Computed values

r²SCAN predicts that As2CaLaPd2 in P-3m1 (+1.2% uniaxial strain along [11-20]) has a lattice constant a of 4.302 Å, a lattice constant c of 8.138 Å, a density of 6.830 g/cm³, a mean distance to the nearest neighbour of 2.720 Å, a shortest distance from As to its first shell of neighbours of 2.494 Å and a longest distance from As to its first shell of neighbours of 2.500 Å.